Simulation summary

## Pb7STe6 in C2/m, No. 12, (001) plane strained biaxially by +1%, remaining dimensions unchanged
GGA-PBEsol results
E_strained − E_unstrained: 2.250 meV/atom
mean in-plane stress (negative in compression): 1.122 GPa

## CoGe2 in C2/m, +2% biaxial strain in the (001) plane
SevenNet-0 (machine-learned potential) results
E_strained − E_unstrained: 3.333 meV/atom
mean in-plane stress (negative in compression): 1.830 GPa